| formula | space group | theory | highest Γ-point phonon frequency without LO–TO splitting [cm-1] | ratio of strongest-line to total infrared intensity (I$_{max}$/I$_{tot}$) [%] | IR intensity of the strongest mode [km/mol per formula unit] | volume-normalised total infrared band strength [km/mol per Å³] | wavenumber of the most intense infrared absorption band [cm-1] |
|---|---|---|---|---|---|---|---|
| VSCl | I$\bar{4}$m2 | DFT-r2SCAN | 426 | 36 | 109 | 5.04 | 251 |